{"formula": "bare W(110) slab", "case": "H2 adsorbed on a full inhibitor layer of aniline (bound by aniline → C6H6N* + ½ H2; 2.0 per nm²), 1.48 nm² of surface per supercell", "xc": "r²SCAN+rVV10", "remark": "includes a rearrangement of the surface; the adsorbed molecule has a nearly broken bond", "minimum interatomic distance between H of the adsorbed molecule and W of the substrate surface [angstrom]": 1.84, "relative lengthening of the adsorbate's most stretched H-H bond on adsorption [%]": 24, "net Bader charge of the adsorbed molecule [e]": -0.22}